- In0.8125Al0.0625Ga0.125As/In0.375Ga0.625As on InP(001): HSE06+SOC electron barrier from the first layer into the second 0.0779 eV, hole barrier from the first layer into the second 0.00195 eV, calculated first layer's gap 0.522 eV, calculated second layer's gap 0.602 eV
- interface of GaAs0.75Sb0.25 with In0.0625Al0.25Ga0.6875As0.9375Sb0.0625, (001) orientation, at the in-plane lattice constant of GaAs: HSE06+SOC electron barrier from the first layer into the second 0.0887 eV, hole barrier from the first layer into the second 0.388 eV, calculated first layer's gap 0.941 eV, calculated second layer's gap 1.42 eV
- interface of InAs0.6875P0.3125 with InAs0.5P0.5, (001) orientation, at the in-plane lattice constant of InAs0.5P0.5: HSE06+SOC electron barrier from the first layer into the second 0.0863 eV, hole barrier from the first layer into the second 0.116 eV, calculated first layer's gap 0.611 eV, calculated second layer's gap 0.814 eV
- interface of LaGa0.75Sc0.25O3 with yttrium scandate, (001) orientation, at the in-plane lattice constant of K0.5Ag0.5TaO3: a dielectric-dependent hybrid+SOC (remark: this method failed a lab check: barrier for electrons) electron barrier from the first layer into the second 0.285 eV
- GaAs0.6875Sb0.3125/AlAs0.9375Sb0.0625 on AlAs0.9375Sb0.0625(001): HSE06+SOC electron barrier from the first layer into the second 0.0940 eV, hole barrier from the first layer into the second 0.883 eV, calculated first layer's gap 0.879 eV, calculated second layer's gap 1.86 eV
- interface of In0.25Ga0.75N with In0.0625Al0.3125Ga0.625N, (10−10) orientation, at the in-plane lattice constant of Al0.0625Ga0.9375N: HSE06+SOC electron barrier from the first layer into the second 0.767 eV, calculated first layer's gap 2.44 eV, calculated second layer's gap 3.47 eV
- interface of Si0.59375Ge0.40625 with Si0.9375Sn0.0625, (110) orientation, at the in-plane lattice constant of Si0.5Ge0.5: HSE06+SOC electron barrier from the first layer into the second -0.171 eV, hole barrier from the first layer into the second 0.131 eV, calculated first layer's gap 1.00 eV, calculated second layer's gap 0.962 eV
- BaZrO3/KNbO3 on SrZrO3(001): a dielectric-dependent hybrid+SOC (remark: this method failed a lab check: barrier for electrons) electron barrier from the first layer into the second -1.97 eV
- interface of Si0.875Ge0.125 with Si0.71875Ge0.28125, (110) orientation, at the in-plane lattice constant of Si: HSE06+SOC electron barrier from the first layer into the second 0.0296 eV, hole barrier from the first layer into the second -0.170 eV, calculated first layer's gap 1.02 eV, calculated second layer's gap 0.876 eV
- InAs/In0.6875Al0.3125As on In0.625Al0.375As(001): HSE06+SOC electron barrier from the first layer into the second 0.429 eV, hole barrier from the first layer into the second 0.242 eV, calculated first layer's gap 0.319 eV, calculated second layer's gap 0.990 eV
- interface of AlP0.6875Sb0.3125 with gallium arsenide, (001) orientation, at the in-plane lattice constant of GaAs: HSE06+SOC electron barrier from the first layer into the second 0.0478 eV, hole barrier from the first layer into the second -0.168 eV, calculated first layer's gap 1.42 eV, calculated second layer's gap 1.30 eV
- interface of Sr0.5Ca0.5TiO3 with PbHf0.5Ti0.5O3, (001) orientation, at the in-plane lattice constant of AgNbO3: a dielectric-dependent hybrid+SOC (remark: this method failed a lab check: barrier for electrons) electron barrier from the first layer into the second 0.455 eV